Calculated properties

Within r2SCAN meta-GGA, PaBr4 [I41/amd, tetragonal] is found to have a lowest ω_opt(Γ) (< 0 if imaginary) of 14.60 1/cm.

Within DFT (PBE), SrTiO3 [P4mm, tetragonal] (+1.6% biaxial strain parallel to (001)) (remark: doubtful: the cell's symmetry or starting geometry may have kept it from a lower structure) is found to have a lowest ω_opt(Γ) (< 0 if imaginary) of -202.2 1/cm.

Within PET-MAD-S 1.6 (machine-learned potential), rock-salt TiN [Fm-3m] (+1% biaxial strain in the (001) plane) is found to have a lowest ω_opt(Γ) (< 0 if imaginary) of 507.3 1/cm.

Within DFT (PBEsol), L21 FeCo2In (at 3 GPa) is found to have a lowest ω_opt(Γ) (< 0 if imaginary) of 186.8 1/cm.

Within MACE-MPA-0 (machine-learned potential), a nanosheet of TaSe2 (uniaxial ε = +0.75% along the shortest lattice translation) is found to have a lowest ω_opt(Γ) (< 0 if imaginary) of 127.7 1/cm.

Within PET-MAD-S 1.6 (machine-learned potential), YAl2InN4 [P2/m, monoclinic] is found to have a lowest ω_opt(Γ) (< 0 if imaginary) of 128.9 1/cm.

Within MACE-MPA-0 (machine-learned potential), HfMoTiO6 [Imm2, orthorhombic] is found to have a lowest ω_opt(Γ) (< 0 if imaginary) of -104.6 1/cm.

Within PET-OMAD-S (machine-learned potential), GaInSb2 [P3m1, trigonal] is found to have a lowest ω_opt(Γ) (< 0 if imaginary) of 28.76 1/cm.

TaSi5C5Sn [Cm] was studied in MACE-MPA-0 (machine-learned potential), where its lowest ω_opt(Γ) (< 0 if imaginary) equals 35.62 1/cm.

Within PBE+D3(BJ), LaBi2 [Cmmm, orthorhombic] is found to have a lowest ω_opt(Γ) (< 0 if imaginary) of 29.53 1/cm.

Within DFT-LDA, orthorhombic SiSe2 [Ibam] (remark: doubtful: it relaxed to a cell whose proportions differ from the given one's by over 8%) is found to have a lowest ω_opt(Γ) (< 0 if imaginary) of 59.00 1/cm.

Na2TaNbO6 [R3, rhombohedral] was studied in MACE-MPA-0 (machine-learned potential), where its lowest ω_opt(Γ) (< 0 if imaginary) equals 131.7 1/cm.

Li6HgCl8 [Fm-3m, cubic] was studied in DFT (PBE), where its lowest ω_opt(Γ) (< 0 if imaginary) equals 57.93 1/cm.

Cs2FCl [R-3m, rhombohedral] (+1.2% biaxial strain parallel to (0001)) was studied in DFT (PBEsol), where its lowest ω_opt(Γ) (< 0 if imaginary) equals 46.09 1/cm, its mean electronic dielectric constant ε_∞ equals 2.513, its static refractive index n(0) averaged over directions equals 1.585 and its Δn (n_e − n_o) equals 0.015.

CdZnO2 [P3m1, trigonal] (at 10 GPa) was studied in AM05, where its lowest ω_opt(Γ) (< 0 if imaginary) equals 34.55 1/cm.

BaSe3 [P-421m, tetragonal] was studied in vdW-DF-cx, where its lowest ω_opt(Γ) (< 0 if imaginary) equals 61.35 1/cm.

Within PET-MAD-S 1.6 (machine-learned potential), Y3CdAlS7 [P63, hexagonal] is found to have a lowest ω_opt(Γ) (< 0 if imaginary) of 56.48 1/cm.

Within PET-OMat-S (machine-learned potential), PbSc2SnO6 [P4/mmm, tetragonal] is found to have a lowest ω_opt(Γ) (< 0 if imaginary) of -188.3 1/cm.

Within DFT (PBE), Sn3SiO8 [Cmmm] (+1% uniaxial strain along [001]) is found to have a lowest ω_opt(Γ) (< 0 if imaginary) of 122.8 1/cm.

WC-type NbN (+2.25% equibiaxial strain in (0001), other strain components zero) was studied in SevenNet-0 (machine-learned potential), where its lowest ω_opt(Γ) (< 0 if imaginary) equals 459.6 1/cm.

Within MACE-MPA-0 (machine-learned potential), AuTlTe2 [I-4m2, tetragonal] is found to have a lowest ω_opt(Γ) (< 0 if imaginary) of 25.97 1/cm.

Within DFT (PBEsol), Sb2Hf2O7 [Fd-3m, cubic] is found to have a lowest ω_opt(Γ) (< 0 if imaginary) of -215.7 1/cm.

Ga2ScIn3N6 [C2, monoclinic] was studied in PET-MAD-S 1.6 (machine-learned potential), where its lowest ω_opt(Γ) (< 0 if imaginary) equals -132.4 1/cm.

AgCuAl [C2/m, monoclinic] was studied in DFT (PBEsol), where its lowest ω_opt(Γ) (< 0 if imaginary) equals 76.72 1/cm.

Within PET-OMat-S (machine-learned potential), SnSi2Ge3 [I-4m2, tetragonal] is found to have a lowest ω_opt(Γ) (< 0 if imaginary) of 62.15 1/cm.

Within GFN1-xTB (tight binding), Ti4VC5 [R-3m] is found to have a lowest ω_opt(Γ) (< 0 if imaginary) of 121.3 1/cm.

RuAl [P-6m2, hexagonal] (with the lattice vectors of AgAl) was studied in DFT (PBE), where its lowest ω_opt(Γ) (< 0 if imaginary) equals 133.4 1/cm.

Within SevenNet-0 (machine-learned potential), KRhIn [F-43m, cubic] is found to have a lowest ω_opt(Γ) (< 0 if imaginary) of 103.8 1/cm.

zinc-blende SiGe (+2% [111] uniaxial strain) was studied in r2SCAN meta-GGA, where its lowest ω_opt(Γ) (< 0 if imaginary) equals 403.0 1/cm.

alpha-Zr [P63/mmc] (+3.38% shear strain between [0001] and [1-100]) was studied in DFT (PBE), where its lowest ω_opt(Γ) (< 0 if imaginary) equals 76.23 1/cm.

Within GFN1-xTB (tight binding), Ga5Al2SbAs6 [R3m, rhombohedral] is found to have a lowest ω_opt(Γ) (< 0 if imaginary) of 17.34 1/cm.

CuP2 [P21/c, monoclinic] (+0.8% [010] uniaxial strain) was studied in DFT (PBEsol), where its lowest ω_opt(Γ) (< 0 if imaginary) equals 92.43 1/cm.